Calculated properties

Q: What does mBEEF give for orthorhombic Cd1 Cs1 Mg3 P3 (space group Pmm2, #25)?
A: The harmonic average of the effective mass of holes over crystal directions is 1.394 m_0.

Q: What does GW (G₀W₀@r2SCAN) give for orthorhombic Mo1 N3 Y1 (space group Ama2, #40)?
A: The calculated lowest direct band-gap energy E<sub>dir</sub> is 2.368 eV and the 50th-percentile optical transition energy is 6.163 eV.

Q: What does GGA-PBEsol give for CuInSn (space group R-3m)?
A: The lattice parameter along the a axis is 4.468 Å, the c lattice constant is 21.90 Å, the crystallographic density D<sub>x</sub> is 7.815 g/cc and the mean nearest-neighbour distance is 2.716 Å.

Task: estimate the SCAN result for hexagonal Al1 C2 Ru1 Zr4 (space group P-6m2, #187) (pressure: 12 GPa).
Answer: mean density of states in a window of roughly ±0.2 eV centred on E<sub>F</sub> 0.570 states/eV per atom